Calculated properties

## gaseous IrS2⁺, singlet, rearranged, cation of: iridium disulfide
ωB97X-D3(BJ) results
remark: a ground state's spin is unsure
Hirshfeld atomic charge of Ir: 0.46 e
charge on each sulfur atom by Hirshfeld partitioning: 0.27 e

## gaseous Ir(EtCp), name: (ethylcyclopentadienyl)iridium
ωB97X-D3(BJ) results
Hirshfeld atomic charge of Ir: 0.04 e
Hirshfeld group charge of the ethyl-substituted Cp ligand: -0.04 e
Hirshfeld spin population on the Ir atom: 1.60
Hirshfeld spin population on the ethylcyclopentadienyl ligand: 0.40

## gaseous IrCl2(NH2)⁻, doublet, anion of: amidodichloroiridium
ωB97X-D3(BJ) results
Hirshfeld atomic charge of Ir: -0.01 e
charge on each chlorine atom by Hirshfeld partitioning: -0.44 e
Hirshfeld group charge q(NH2) of the amido ligand: -0.11 e
Hirshfeld spin population on the Ir atom: 0.79
Hirshfeld spin density on each chlorine atom: 0.00
Hirshfeld N$_{α}$ − N$_{β}$ for the amido ligand: 0.20

## gaseous IrCp(PH3)⁺, doublet, cation of: (cyclopentadienyl)(phosphine)iridium
ωB97X-D3(BJ) results
Hirshfeld atomic charge of Ir: 0.24 e
cyclopentadienyl Hirshfeld charge q(Cp): 0.40 e
q$_{Hirshfeld}$(PH3): 0.36 e
Hirshfeld spin population on the Ir atom: 0.67
Hirshfeld spin population on the Cp ligand: 0.26
Hirshfeld ρ$_{spin}$(PH₃): 0.08

## gaseous IrH2F⁺, doublet, cation of: fluorodihydridoiridium
ωB97X-D3(BJ) results
Hirshfeld atomic charge of Ir: 0.84 e
charge on each hydrogen atom by Hirshfeld partitioning: 0.10 e
Hirshfeld atomic charge of F: -0.05 e
Hirshfeld spin population on the Ir atom: 0.85
Hirshfeld spin density on each hydrogen atom: 0.00
Hirshfeld spin population on the F atom: 0.16

## gaseous Ir(NH2)2⁻, singlet, anion of: diamidoiridium
ωB97X-D3(BJ) results
Hirshfeld atomic charge of Ir: -0.45 e
charge on each amido ligand (Hirshfeld): -0.27 e

## gaseous Ir(C5Me5)(CO)⁺, doublet, cation of: carbonyl(pentamethylcyclopentadienyl)iridium
ωB97X-D3(BJ) results
Hirshfeld atomic charge of Ir: 0.28 e
Hirshfeld charge on the pentamethylcyclopentadienyl ligand: 0.63 e
Hirshfeld fragment charge of CO: 0.08 e
Hirshfeld spin population on the Ir atom: 0.54
Hirshfeld spin population on the pentamethylcyclopentadienyl ligand: 0.32
unpaired spin population on the carbon monoxide ligand from Hirshfeld analysis: 0.14

## gaseous Ir(acac)⁻, quartet, anion of: (acetylacetonato)iridium
ωB97X-D3(BJ) results
remark: a ground state's spin is unsure
Hirshfeld atomic charge of Ir: -0.46 e
Hirshfeld charge of the acetylacetonate ligand: -0.54 e
Hirshfeld spin population on the Ir atom: 2.81
Hirshfeld spin population on the acetylacetonato ligand: 0.19

## gaseous Ir(MeCp)(chd)⁻, doublet, rearranged, anion of: (1,3-cyclohexadiene)(methylcyclopentadienyl)iridium
ωB97X-D3(BJ) results
remark: the ion is at best metastable
Hirshfeld atomic charge of Ir: 0.05 e
Hirshfeld spin population on the Ir atom: 0.71

## gaseous Ir(acac)2, name: bis(acetylacetonato)iridium
ωB97X-D3(BJ) results
Hirshfeld atomic charge of Ir: 0.19 e
Hirshfeld charge on each acetylacetonato ligand: -0.10 e
Hirshfeld spin population on the Ir atom: 0.85
Hirshfeld spin population on each acetylacetonato ligand: 0.07

## gaseous Ir(allyl)(CO)2⁻, doublet, anion of: (allyl)dicarbonyliridium
ωB97X-D3(BJ) results
Hirshfeld atomic charge of Ir: -0.09 e
total Hirshfeld charge of the allyl fragment: -0.42 e
Hirshfeld partial charge on each coordinated CO: -0.24 e
Hirshfeld spin population on the Ir atom: 0.14
Hirshfeld spin population on the allyl ligand: 0.34
Hirshfeld spin population on each CO ligand: 0.26